Calculated properties

r²SCAN gives H_O in cubic In2O3 a shortest H–In separation, defect charge +1 of 2.07 Å and an off-center displacement of H (charge state +1) of 0.16 Å.